DFT results

crystal, symmetry, system, theory, remark, result
cubic CsSnBr3, Pm-3m, -, r2SCAN, -, shear modulus (Hill average) 9.88 GPa; Young's modulus (Hill average) 25.82 GPa; elastic constant C11 50.70 GPa; elastic constant C12 7.89 GPa; elastic constant C44 5.54 GPa
Al2Cu, No. 164, ε_biax = +1.5% in the (11-20) plane, EAM (force field), doubtful: it relaxed to a cell whose proportions differ from the given one's by over 8%, "energy relative to the unstrained cell 3.359 meV/atom; mean in-plane stress, positive in tension 2.313 GPa"
Ti3Ga, I4/mmm, -, PBE, -, theoretical band gap 0.00 eV
Zn3TlPAs2, P-6m2, -1% biaxial strain in the (0001) plane, r2SCAN, -, "density of states within about 0.2 eV of the Fermi level 0.373 states/eV per atom; energy relative to the unstrained cell 2.002 meV/atom; mean in-plane stress, positive in tension -1.500 GPa"